First-principles data

optB86b-vdW on r2SCAN geometries gives Fe migration by the interstitial mechanism in V2N (P-31m) a transition-state iron magnetic moment of 0 μB.